Si DB backed by three Si atoms near the Si(001)/Al2O3 interface, 0.9 Å into the Si from interface 1, the upper (001) face of Si against Al2O3, total charge +1, reaction: Si-H + H in a bond of the channel → bare Si + H2 by HSE06 (remark: one path at one site in one model; an end point may not be fully relaxed; the path dips below its end; this method missed its lab check) -> E_final − [E(isolated DB⁰) + E(H2, gas) + E(h⁺ at Si VBM)] 0.30 eV
Si DB backed by three Si atoms near the Si(001)/HfO2 interface, 0.6 Å into the Si from interface 1, the upper (001) face of Si against HfO2, total charge +1, reaction: among the atoms of Si-H + H on an anion, a step that breaks Si-H and O-H and forms Si-H and O-H by HISS (remark: one path at one site in one model; the end differs between HSE06 and r2SCAN; the same calculation in HSE06 missed its lab check) -> E_final − [E(isolated DB⁰) + E(H2, gas) + E(h⁺ at Si VBM)] -1.69 eV